α-quartz O2Si, (0001) biaxial strain, ε∥ = -3%, ε⊥ = 0 by non-SCC DFTB (tight binding) → energy relative to the unstrained cell 5.671 meV/atom, mean in-plane stress, positive in tension -2.642 GPa
Li4CaN2 [I41/amd], +1.2% biaxial strain in the (001) plane by SevenNet-l3i5 (machine-learned potential) → energy relative to the unstrained cell 1.486 meV/atom, mean in-plane stress, positive in tension 1.487 GPa
ClCu [I4_1/amd], ε_[100] = +1.6%, uniaxial by PET-MAD-S 1.6 (machine-learned potential) → energy relative to the unstrained cell 0.351 meV/atom, uniaxial stress, positive in tension 0.329 GPa
HfWO5 [Pm], -1.2% uniaxial strain along [001] by GGA-PBEsol → energy relative to the unstrained cell 0.514 meV/atom, uniaxial stress, positive in tension -1.031 GPa
LaLuO7Si2 [C2], +2.25% shear, axes [100] and [010] by GGA-PBEsol → energy relative to the unstrained cell 0.953 meV/atom, shear stress 1.022 GPa
MgZn3Se4 [P3m1], +1.5% biaxial strain in the (0001) plane by PBEsol+D3(BJ) → energy relative to the unstrained cell 3.509 meV/atom, mean in-plane stress, positive in tension 1.571 GPa
Sr2ZrTiO6 [I4/m], +1% uniaxial strain along [001] by rigid-ion Morse (force field) → energy relative to the unstrained cell 0.844 meV/atom, uniaxial stress, positive in tension 2.032 GPa
AgBr6Cs2Sb double perovskite, -1% equibiaxial strain in (001) by r²SCAN → energy relative to the unstrained cell 1.181 meV/atom, mean in-plane stress, positive in tension -0.513 GPa